We ran GGA-PBEsol on a neutral Se vacancy (site 2 of 2) in Cd2ZnS2Se (P3m1) (36-atom cell, from the pure elements) and found that its energy of formation is 1.99 eV.